Formula; System; Method; Remark; Fermi-level-referenced Al 2p binding energy (calibrated with one measured line) [eV]
amorphous Al2O3 layer between (001)-oriented TaN electrodes with an additional 4.8 oxygen atoms per square nanometre; "Al atom (bonded to 4 O at 1.75 to 1.79 Å; 5.0 Å into the amorphous Al2O3 from the electrode's outer plane) in a stack"; LAK ΔSCF on r²SCAN geometries; "atoms' shifts narrowly missed their lab check; one small model of the interface; the stack has a lower, rebuilt form; the oxide's binding energies are probably too high"; 75.59
m-phase ZrO2(010) film between TiN(001) contacts with 5.5 added oxygen atoms per square nanometer; "added Al atom (bonded to 6 O at 1.82 to 2.08 Å; 2.0 Å into the monoclinic ZrO2(010) from the electrode's outer plane) at Al on N's site (2.0 Å into the monoclinic ZrO2(010) from the electrode's outer plane) in a stack"; r²SCAN ΔSCF; "atoms' shifts narrowly missed their lab check; one small model of the interface; includes a wider rearrangement of the stack; atoms move off their sites; the oxide's binding energies are probably too high"; 74.80
TiN(111)–orthorhombic Hf0.5Zr0.5O2–TiN(111) sandwich structure with its oxygen content raised by 5.6 atoms/nm²; "added Al atom (bonded to 3 O at 1.93 to 2.14 Å and 3 N at 2.00 to 2.04 Å; in the electrode's outer plane that the polarization points towards) at Al on Ti's site (in the electrode's outer plane that the polarization points towards) in a stack"; r²SCAN ΔSCF; "atoms' shifts narrowly missed their lab check; one small model of the interface; the oxide has a head-to-head domain wall; the oxide's binding energies are probably too high"; 75.47
metal-insulator-metal stack (amorphous HfO2, TiN(001) electrodes); "added Al atom (bonded to 1 O at 1.86 Å and 4 N at 1.99 to 2.15 Å; 0.3 Å outside the electrode's outer plane) at Al on Ti's site (0.3 Å outside the electrode's outer plane) in a stack"; r²SCAN ΔSCF; "atoms' shifts narrowly missed their lab check; one small model of the interface; the stack has a lower, rebuilt form; the oxide's binding energies are probably too high"; 74.87
amorphous Al2O3 between Mo(110) electrodes with 6.2 more O per nm²; "Al atom (bonded to 3 O at 1.76 to 1.81 Å and 1 N at 1.87 Å; bonded to the added N; 3.1 Å into the amorphous Al2O3 from the electrode's outer plane) at interstitial N (1.3 Å outside the electrode's outer plane) in a stack"; LAK ΔSCF on r²SCAN geometries; "atoms' shifts narrowly missed their lab check; one small model of the interface; the stack has a lower, rebuilt form; includes a wider rearrangement of the stack; the oxide's binding energies are probably too high"; 74.31
W(110)/amorphous Al2O3/W(110) with an excess of 6.2 O atoms nm⁻²; "Al atom (bonded to 5 O at 1.80 to 1.93 Å; 3.0 Å into the amorphous Al2O3 from the electrode's outer plane) in a stack"; LAK ΔSCF on r²SCAN geometries; "atoms' shifts narrowly missed their lab check; one small model of the interface; the stack has a lower, rebuilt form; the oxide's binding energies are probably too high"; 75.01
metal-insulator-metal stack (amorphous Al2O3, TiN(001) electrodes); mean line of the regular Al atoms 3 to 5.5 Å from the metal in the amorphous Al2O3 in a stack; r²SCAN ΔSCF; "one small model of the interface; the stack has a lower, rebuilt form; the oxide's binding energies are probably too high"; 76.13
Al2O3 (amorphous) between the (111) faces of two platinum electrodes; "Al atom (bonded to 3 O at 1.80 to 1.86 Å and 2 Pt at 2.45 to 2.83 Å; 2.2 Å into the amorphous Al2O3 from the electrode's outer plane) in a stack"; r²SCAN ΔSCF; "atoms' shifts narrowly missed their lab check; one small model of the interface; the oxide's binding energies are probably too high"; 73.62